{"formula": "Mo2ZrS3Te3", "sg": "P3m1, No. 156", "xc": "rVV10", "DOS near E_F (about ±0.2 eV) [states/eV per atom]": 0.471, "arithmetic mean of the Voigt and Reuss shear moduli [GPa]": 22.85, "VRH-averaged elastic modulus E [GPa]": 57.74, "c11 [GPa]": 105.3, "c12 [GPa]": 21.60, "c13 [GPa]": 22.48}
{"formula": "LaCoP", "sg": "I4_1md, No. 109", "xc": "PET-OMat-S (machine-learned potential)", "wavenumber of the lowest-lying optical phonon at the Brillouin zone centre (negative if imaginary) [cm-1]": 84.56}
{"formula": "SrSnN", "sg": "P4/nmm, No. 129", "xc": "r²SCAN", "electrical resistivity at 300 K [micro-ohm cm]": 17.3}
{"formula": "LiBaSb", "sg": "P4/nmm", "xc": "LDA", "remark": "doubtful: the gap is so narrow that the bands may be inverted", "harmonic mean of the directional hole effective masses [mₑ]": 0.151}
{"formula": "Hf4AgGa", "sg": "I422, No. 97", "xc": "r²SCAN", "formation energy from the elements [eV per atom]": -0.16}
{"formula": "Sc2LaAl9", "sg": "R-3m, No. 166", "xc": "HSE12+SOC", "calculated electronic band gap [eV]": 0.00}
{"formula": "Zr6InGa2N3", "sg": "C2/m, No. 12", "xc": "HSEsol", "calculated electronic band gap [eV]": 0.00}
{"formula": "Ni2GeSi", "sg": "Pmn21", "xc": "AM05", "mean atomic volume [Å³/atom]": 12.4}
{"formula": "PtSBr2", "sg": "P21/m", "case": "+2% biaxial strain in the (100) plane, other dimensions held", "xc": "r2SCAN+rVV10", "strain energy per atom [meV per atom]": 4.955, "average in-plane stress (σ_xx + σ_yy)/2 (tensile > 0) [GPa]": 1.543}
{"formula": "NOF", "sg": "P212121", "case": "at 1.5 GPa", "xc": "GW (G₀W₀@LDA)", "remark": "doubtful: the cells may differ in a second way, such as a distortion that only some of them made, so their differences needn't come from the stated change", "calculated electronic band gap [eV]": 4.99}
{"formula": "NbRuIrCo", "sg": "Pmmm, No. 47", "xc": "HSEsol", "wavenumber of the lowest-lying optical phonon at the Brillouin zone centre (negative if imaginary) [cm-1]": 155.0}
{"formula": "Ga3P2Bi", "sg": "P3m1, No. 156", "case": "on the lattice of Ga3P2Sb", "xc": "PBEsol+D3(BJ)", "DOS near E_F (about ±0.2 eV) [states/eV per atom]": 0.187}
{"formula": "Mg3BAsO3", "sg": "P63/mmc", "xc": "LDA", "calculated electronic band gap [eV]": 0.73}
{"formula": "ST12 Ge", "case": "+2.25% shear strain between [110] and [001]", "xc": "PET-OMat-S (machine-learned potential)", "strain energy per atom [meV per atom]": 1.381, "shearing stress (τ) [GPa]": 0.916}
{"formula": "Cd3SbBr3", "sg": "Pm, No. 6", "xc": "TASK", "harmonic mean of the directional hole effective masses [mₑ]": 0.307}
{"formula": "Cd3ZnSe2Te2", "sg": "Amm2", "xc": "HSE06", "calculated lowest direct bandgap [eV]": 1.353}